Simulation summary

In5GaP6 (P3m1) | DFT-LDA | reciprocal of the direction-averaged inverse hole effective mass: 0.157 m_0